First-principles data

Within HSE, the Pt-H pair (Pt(Si)–H(i)) in diamond cubic silicon (Fd-3m, no. 227) (charge 0, spin 1/2, about Cs symmetry, nucleus: Si with 4 Si at 2.35 to 2.36 Å, 5.94 Å from the atom with the most spin, mean of 2 alike) (remark: the isotropic part lacks core polarization) is found to have a weakest principal silicon-29 hyperfine coupling of -16.0 MHz, a ²⁹Si A-tensor principal component of second-largest magnitude of -16.6 MHz and a ²⁹Si A-tensor eigenvalue of greatest magnitude of -29.5 MHz.